DFT results

formula & symmetry & case & functional & result \\
\hline
CsMg$_{4}$SbAs$_{2}$ & P4/mmm & - & LDA & enthalpy of formation -0.61 eV atom⁻¹ \\
NaHgS & C2/m & fixed NaHgSe cell & DSH & calculated minimum direct band gap 3.005 eV \\